Computed values

At the r²SCAN+rVV10 shifted to the HSE06 gap level, TlBaPSe4 (space group P21/m, monoclinic) shows a refractive index at 589 nm normal to the bc plane of 2.66, a refractive index n along [010] at λ = 589 nm of 2.75 and a c-axis refractive index at 589 nm of 2.78.